DFT results

At the r²SCAN level, AuRuTa2 in Pmma shows an enthalpy of formation of -0.26 eV atom⁻¹.

At the r²SCAN level, a (123)-oriented surface of AlCo3NiSi3 in P1 (spin-restricted) shows a surface energy σ of 2.15 J m⁻².

At the an optimally tuned hybrid (PBE-based) level, thallium lead iodide in Cmcm shows a tuned percentage of short-range HF exchange of 39.0 % and a quadratic spread of the Wannier function used to tune the functional of 3.05 Å².

According to r²SCAN, La2Mn3Ni4Ga3 in P6/mmm has a largest atom-resolved magnetic moment of 3.70 μB, a J_s of 0.00 T, a magnitude of the spin polarization at the Fermi level of 0.00 % and a min(E_non-FM) − E_FM of -69 meV per magnetic atom.